Computed values

compound  symmetry  theory  volume [Å³ per atom]
rhombohedral Ag₅PBr₂  R3̄m  MACE-MPA-0 (machine-learned potential)  23.1
tetragonal HfAu₂  I4/mmm  DFT-PBEsol  17.9